r²SCAN run on Ta3WCo6 (#1) finished: density = 13.88 g/cm³, mean distance to the nearest neighbour = 2.387 Å, lattice constant a = 4.917 Å, lattice constant b = 4.926 Å, lattice constant c = 6.447 Å, mean distance from Ta to its 8 nearest neighbours = 2.601 Å